Computed values

Formula, Symmetry, System, Functional, Remark, Result
Zn₆SeTe₅ (100), C2, film 12.7 angstroms in thickness, PW91, -, calculated energy band gap 1.68 eV
CdInAlO₄ (112̄0), R3m, film 8.4 angstroms in thickness, TPSS, doubtful: it includes the strain energy of another functional's geometry, surface formation energy 0.81 J/m²
SnGe₃ (112̄0), R3m, 8.3 Å layer with hydrogen surface passivation, PBEsol, -, ionisation energy 4.45 eV
Ag₃In₂BiO₆, C2/m, -, r2SCAN+rVV10, -, formation energy -1.12 eV/atom
Zn₂SSe, P3m1, "neutral S-site vacancy (site 3 of 3), 36 atoms per supercell, pure elements as reference", LDA, doubtful: it includes the strain energy of another functional's geometry, formation energy 4.54 eV
MnFeCo₂ (110), P4mm, film 3.4 angstroms in thickness, PBEsol, doubtful, mean density of states in a window of roughly ±0.2 eV centred on EF 1.355 states/eV per atom; near-EF spin polarization -52.03 %
GeSi4C4Sn, Cm, "P substituting for Si (site 1 of 4), 1 in 12", r²SCAN, -, unit-cell parameter a 11.32 Å; b lattice parameter 3.193 Å; lattice constant c 8.374 Å; mean dopant–neighbour distance over the 3 closest atoms 1.848 Å; per-atom volume change ΔV/V0 -0.467 %
Zn₂Al₅, C2/m, "Zn-site Hg, 1/10 substitution", PBE, -, mean density of states in a window of roughly ±0.4 eV centred on EF 0.358 states/eV per atom
BiSbSe₃, R3m, "two-dimensional crystal, number of layers: 3", HSE06, -, calculated energy band gap 0.54 eV
PtNiGeSi, P21, -, PBE, -, unit-cell parameter a 4.946 Å; b lattice parameter 4.601 Å; lattice constant c 5.146 Å; ρ 10.21 g/cc; mean NN distance 2.425 Å; lattice angle β of the conventional cell 99.96 °
HfSn₃S₈, P3̄m1, "two-dimensional crystal, number of layers: 2", rVV10, -, conduction band minimum below the vacuum level 6.06 eV
MnV, Pm-3m, "(110) surface, 6.0 Å film", PBEsol, doubtful, surface formation energy 3.49 J/m²
BaNi₂P₂ (101), I4/mmm, film 11.3 angstroms in thickness, LDA, -, mean density of states in a window of roughly ±0.2 eV centred on EF 0.682 states/eV per atom
BaPbHfZrO₆, Pmmm, -, MACE-MPA-0 (machine-learned potential), doubtful: the cell and its end members may not have kept one structure, "energy of mixing ΔE_mix (reference states: Ba₂HfZrO₆ and Pb₂HfZrO₆, both in space group P4/mmm) -1.369 meV per atom"
InAl₃N₄, P3m1, "neutral Al-on-In antisite defect, 32 atoms per supercell, pure elements as reference", PBE+D3(BJ), doubtful: it includes the strain energy of another functional's geometry, formation energy -3.42 eV
SiSn (0001), P6₃/mmc, 6.9 Å layer with hydrogen surface passivation, HSE06@PBE, -, ionisation energy 4.97 eV